(100)-oriented 180° domain boundary in polar orthorhombic HfO₂, space group Pca2_1, tetragonal distortion pattern preserved, polar layers offset by half a unit cell, strain perpendicular to the polar axis of 0% along a and -1.5% along b | r²SCAN+rVV10 (remark: not checked against measurements) | wall energy: 525 mJ/m² | barrier for the whole wall to move one step (with oxygen staying in its cation tetrahedron): 6.2 mJ/m² | field that removes the barrier for the whole wall to move at 0 K (with oxygen staying in its cation tetrahedron): 0.70 MV/cm | change in polarization across the wall (with oxygen staying in its cation tetrahedron): 113.0 μC/cm² | expansion across the wall: 13 pm